Task: estimate the r²SCAN result for TbCoSi (Pnma).
Answer: bulk modulus 94 GPa

Task: estimate the r2SCAN+rVV10 result for KLiBi2S4 (R-3m).
Answer: bulk modulus 47 GPa

Task: estimate the r²SCAN result for Mn2ZnN (Cmcm).
Answer: bulk modulus 105 GPa

Q: What does r2SCAN+rVV10 give for Y3Te2 (C2/m)?
A: The bulk modulus is 57 GPa.

Task: estimate the r2SCAN+rVV10 result for Pb2O3 (P21/c).
Answer: bulk modulus 86 GPa

Q: What does r2SCAN+rVV10 give for CaTeO3 (Pnma)?
A: The bulk modulus is 72 GPa.

Task: estimate the r2SCAN+rVV10 result for RbCuSe4 (P212121).
Answer: bulk modulus 21 GPa

Q: What does r²SCAN give for Fe7Co24Sn (Pm-3m)?
A: The bulk modulus is 199 GPa.

Task: estimate the r²SCAN result for YTaN3 (P21/c).
Answer: bulk modulus 198 GPa

Task: estimate the r²SCAN result for CaRhIn4 (Pmma).
Answer: bulk modulus 68 GPa

Q: What does r2SCAN+rVV10 give for SrPo (Fm-3m)?
A: The bulk modulus is 33 GPa.

Task: estimate the r2SCAN+rVV10 result for Sc3PbC (Pm-3m).
Answer: bulk modulus 106 GPa

Q: What does r²SCAN give for ZrCuSn (Pnma)?
A: The bulk modulus is 122 GPa.

Task: estimate the r2SCAN+rVV10 result for AuSn3 (I-42m).
Answer: bulk modulus 63 GPa

Q: What does r2SCAN+rVV10 give for As4S5 (P21/m)?
A: The bulk modulus is 14 GPa.

Task: estimate the r²SCAN result for GdPtGa2 (Cmcm).
Answer: bulk modulus 113 GPa

Q: What does GGA-PBEsol give for IrGe (Pnma)?
A: The bulk modulus is 193 GPa.

Task: estimate the r²SCAN result for Sc4As3Se (Cmmm).
Answer: bulk modulus 91 GPa

Task: estimate the r2SCAN+rVV10 result for SrHgSb (C2/m).
Answer: bulk modulus 45 GPa

Q: What does r²SCAN give for TaFeSi (Pnma)?
A: The bulk modulus is 196 GPa.

Task: estimate the r²SCAN result for SrCa5O6 (C2/m).
Answer: bulk modulus 112 GPa

Task: estimate the r²SCAN result for Ba2In2O5 (Ima2).
Answer: bulk modulus 103 GPa

Q: What does r2SCAN+rVV10 give for CsGaSe2-mC16?
A: The bulk modulus is 17 GPa.

Q: What does r2SCAN+rVV10 give for Na4Ge2Se5 (P-1)?
A: The bulk modulus is 27 GPa.